Simulation summary

At the r2SCAN level, Na4SeSO8 [F222] ([100] axis strained by -3.6%, remaining dimensions unchanged) shows an average nearest-neighbor distance ⟨dNN⟩ of 1.772 Å, a min. Na–1NN distance of 2.274 Å and a longest Na–neighbour distance in the first coordination sphere of 2.544 Å.
At the PBE+D3(BJ) level, WSSe [P-6m2] (-3% biaxial strain in the (0001) plane, other dimensions held) shows an average nearest-neighbor distance ⟨dNN⟩ of 2.455 Å, a min. S–1NN distance of 2.400 Å and a longest S–neighbour distance in the first coordination sphere of 2.400 Å.